Calculated properties

1. AlPoCl (Pnnm): r²SCAN+rVV10 shifted to the HSE06 gap refractive index na at 589 nm 2.48, refractive index at 589 nm for light polarized along b 2.35, refractive index along the c axis at 589 nm 2.75
2. AgAuCr2Se4 (P-6m2, no. 187): r²SCAN shifted to the HSE06 gap n(E ⊥ c) at 589 nm 3.76, refractive index along the c axis at 589 nm 3.70
3. LiBi3S5 (C2/m): r²SCAN shifted to the HSE06 gap 589 nm refractive index for polarization 37° off the c-axis 3.88, principal refractive index at 589 nm (42° from a) 4.08, refractive index at 589 nm for light polarized along b 4.42
4. Cu2O (Cmcm): r²SCAN shifted to the HSE06 gap refractive index na at 589 nm 2.78, refractive index at 589 nm for light polarized along b 2.77, refractive index along the c axis at 589 nm 2.77; vs measured: Cu2O (cuprite): refractive index = 2.85 (single crystal, approximate); Cu2O (cuprite, Pn-3m): refractive index = 2.849 (red light)
5. Ba3Fe2MoO9 (P-3m1, no. 164): r²SCAN+U shifted to the HSE06 gap n(E ⊥ c) at 589 nm 2.42, refractive index along the c axis at 589 nm 2.39
6. KGd(BH4)4 (P2_1/c, no. 14): r²SCAN shifted to the HSE06 gap 589 nm refractive index for polarization 19° off the c-axis 1.63, refractive index at 589 nm for light polarized along b 1.63, principal refractive index at 589 nm (44° from a) 1.66
7. graftonite-type Mn3(PO4)2: r²SCAN+U shifted to the HSE06 gap refractive index at 589 nm for light polarized along b 1.71, principal refractive index at 589 nm (40° from a) 1.72, 589 nm refractive index for polarization 31° off the c-axis 1.73
8. Ba4AgGaS6 (P2_1/c, no. 14): r²SCAN+rVV10 shifted to the HSE06 gap refractive index at 589 nm normal to the ab plane 2.35, refractive index at 589 nm for light polarized along b 2.36, refractive index na at 589 nm 2.41